{"formula": "TaNbC2", "sg": "R-3m", "xc": "r2SCAN, for the best-conducting or the mean polarisation", "remark": "above a zero of ε1 at 2.50 eV that is too damped to count", "lowest plasmon resonance energy (max-conductivity or avg. polarization) [eV]": 18.35}
{"formula": "PrPdGa", "sg": "Pnma", "xc": "DFT-r2SCAN", "E_f [eV/atom]": -0.88}
{"formula": "Cu2MoO5", "sg": "C2/m", "xc": "r2SCAN with independent particles and HSE06's gap, at 589 nm", "birefringence at 589 nm (if below the direct band gap)": 0.079, "refractive index n at 589 nm (below the direct band gap)": 2.24}
{"formula": "HgCd4S5", "sg": "I-4", "xc": "DFT-r2SCAN", "E_f [eV/atom]": -0.69}
{"formula": "stannite Cu2CdSnS4", "sg": "I-42m", "case": "element: Sn", "xc": "PBEsol, harmonic", "PBEsol rms displacement of Sn along one axis at 298 K [Å]": 0.0978}
{"formula": "Fe7Ga", "sg": "I4/mmm", "xc": "r2SCAN, for the best-conducting or the mean polarisation", "remark": "above a zero of ε1 at 2.53 eV that is too damped to count", "lowest plasmon resonance energy (max-conductivity or avg. polarization) [eV]": 16.32}
{"formula": "LaIr2Zn2", "sg": "I4/mmm", "xc": "r2SCAN, intrinsic part, bands filled at 300 K", "r2SCAN SHC [ħ/e S/cm]": 286, "σ_SH (r2SCAN, spin ∥ spin current) [ħ/e S/cm]": 202}
{"formula": "LaTh4N5", "sg": "I4/m", "xc": "optB86b-vdW", "theoretical density [g/cm^3]": 10.90, "formation energy ΔE_cp relative to the most competing phases [meV per atom]": 9, "electronic density of states at the Fermi level N(E_F) [per eV per atom]": 0.43}